DFT results

DFT-PBE predicts that AlCu in P4/mmm (+1% biaxial strain in the (110) plane) has a strain normal to the (110) plane of -0.557 %.
DFT-r2SCAN predicts that ordered Si0.5Ge0.25Sn0.25 in P-4m2, tetragonal (+0.5% (110) biaxial strain) has a strain normal to the (110) plane of -0.384 %.
DFT-r2SCAN gives RuIrO4 in P-421m, tetragonal (-1.5% (110) biaxial strain) a strain normal to the (110) plane of 0.791 %.
DFT-r2SCAN gives Hf3TiCN3 in P4mm, tetragonal (-2% (110) biaxial strain) a strain normal to the (110) plane of 0.880 %.
DFT-PBEsol predicts that CuAu-ordered AgInSe2 in P-4m2, tetragonal (+3% (110) biaxial strain) has a strain normal to the (110) plane of -4.729 %.
DFT-PBEsol gives Sr2TiNbO6 in P4/mmm (+1.2% biaxial strain in the (110) plane) a strain normal to the (110) plane of -0.622 %.
DFT-PBE predicts that BaYAs in I4/mmm, tetragonal (+1% (110) biaxial strain) has a strain normal to the (110) plane of -0.413 %.
DFT-PBEsol gives TiVO4 in I-4m2, tetragonal (+2.25% (110) biaxial strain) a strain normal to the (110) plane of -2.369 %.
DFT-PBEsol predicts that CePd2Ga2 in P4/nmm, tetragonal (+1.5% (110) biaxial strain) has a strain normal to the (110) plane of -2.311 %.
DFT-PBEsol predicts that rutile WO2 (-2% (110) biaxial strain) has a strain normal to the (110) plane of 0.512 %.
DFT-PBEsol gives WCrO4 in P-421m (-1.5% biaxial strain in the (110) plane) a strain normal to the (110) plane of 0.500 %.
DFT-PBEsol gives Mn2GaAlGe2 in P4mm (-0.8% biaxial strain in the (110) plane) a strain normal to the (110) plane of 0.548 %.